hexagonal Hf₆InSb₂ (P-62m) by r²SCAN → formation energy from the elements -0.39 eV per atom
orthorhombic Ca₆Au₅Bi (Cmmm) by r²SCAN → formation energy from the elements -0.84 eV per atom
orthorhombic Mn₃GeN (Cmcm) by r²SCAN → formation energy from the elements -0.40 eV per atom
monoclinic Pd₈PtCu₂ (C2/m) by r²SCAN → formation energy from the elements -0.05 eV per atom
Tl3GdBr6 (C2) by r²SCAN+rVV10 → formation energy from the elements -1.38 eV per atom
orthorhombic Sc₆Co₂Rh (Immm) by r²SCAN → formation energy from the elements -0.34 eV per atom
MnSbS2 (P2/c) by r²SCAN → formation energy from the elements -0.55 eV per atom
tetragonal LaMgAl₃ (I-4m2) by r²SCAN → formation energy from the elements -0.36 eV per atom
tetragonal La₁₅Y₄Sc (P4/mmm) by r²SCAN → formation energy from the elements 0.01 eV per atom
orthorhombic Rh₅GeB₂ (Immm) by r²SCAN → formation energy from the elements -0.33 eV per atom
monoclinic Li₂NdErSe₄ (P2/m) by r²SCAN → formation energy from the elements -1.93 eV per atom
triclinic SnP₄O₁₁ (P-1) by r²SCAN → formation energy from the elements -2.11 eV per atom
orthorhombic Ce₃PuO₈ (Cmmm) by r²SCAN → formation energy from the elements -3.68 eV per atom
Rb2KCeF6 (P21/c) by r²SCAN+U → formation energy from the elements -3.54 eV per atom
monoclinic CuFeCm₂O₆ (P2₁/c) by r²SCAN+U → formation energy from the elements -2.47 eV per atom
trigonal ScIr₂O₆ (P-31m) by r²SCAN → formation energy from the elements -1.60 eV per atom